Simulation summary

Calculations on the point defect Cr(Ga) in monoclinic InGaZnO4 (space group P2/m) (cation-ordered phase, lowest-total-energy configuration at each defect charge) with r²SCAN (remark: not checked against measurements) yield an E(2+/+) - E_VBM of 0.01 eV, a pressure coefficient of the (+2/+1) transition level relative to the valence band maximum of -24 meV/GPa and a pressure coefficient of the (+2/+1) transition level relative to the conduction band, as depth below the CBM of 43 meV/GPa.
With transition-state theory on HSE06-D3(BJ)//r2SCAN+rVV10, we obtain for the reaction [C2F3O2]* + Hf(NMe2)4 → NMe2* + [C2F3O2]Hf(NMe2)3 (Hf(NMe2)4 = tetrakis(dimethylamido)hafnium) at a full inhibitor layer of CF3COOH (bound by CF3COOH + OH* → C2O2F3* + H2O; 3.4 per nm²) on amorphous SiO2 with 4.1 OH per nm² (1.45 nm² cell, gas at 10 Pa) (remark: not checked against measurements; a higher saddle may lie on the way; from a constrained structure, not a true saddle; one patch of a glass that a learned potential made; the by-product is still bonded; the separated products may be too high; the slab has a lower form; with estimated vibrations) a log10(r_net / s⁻¹) per site at 150 °C, competing reactions neglected of -3.6, a log10(r_net / s⁻¹) per site at 250 °C, competing reactions neglected of -3.9 and a log10(r_net / s⁻¹) per site at 350 °C, competing reactions neglected of -4.1.